Simulation summary

trigonal MoTa2W9 (space group P-3m1, #164) by DFT-PBEsol => softest optical mode frequency at q = 0 (negative if unstable) 85.31 1/cm